hybrid DFT (HSE06) gives WPt3 (R-3m) a bulk modulus of 287 GPa.
PET-MAD-S 1.6+D3(BJ) (machine-learned potential) predicts that C18H12Br4 (P-1) has a bulk modulus of 10 GPa.
DFT (r2SCAN) predicts that CsRb3P2Br10 (Pmm2) has a bulk modulus of 11 GPa.
PET-OMat-S (machine-learned potential) gives Co5Pd2Ni (R3m) a bulk modulus of 185 GPa.
DFT (r2SCAN) predicts that VRh2 (I4/mmm) has a bulk modulus of 250 GPa.
MACE-MPA-0 (machine-learned potential) gives La2SmAg (I4/mmm) (remark: not the ground state) a bulk modulus of 37 GPa.
PET-OMat-S (machine-learned potential) gives MnGe2SeTe2 (Immm) (remark: not the ground state) a bulk modulus of 50 GPa.
PET-OMat-S (machine-learned potential) predicts that MgAgP (P4/nmm) has a bulk modulus of 78 GPa.